First-principles data

monoclinic ZrO2 (P21/c), La on Zr's site next to interstitial H, charge -1, spin 1/2, about C1 symmetry, nucleus: Zr with 7 O at 2.14 to 2.23 Å and 1 H at 2.37 Å, with the most spin | hybrid DFT (HSE06) (remark: not checked against measurements; this charge is never the stable one) | ⁹¹Zr quadrupole coupling constant C_Q: -21.3 MHz | asymmetry parameter η: 0.39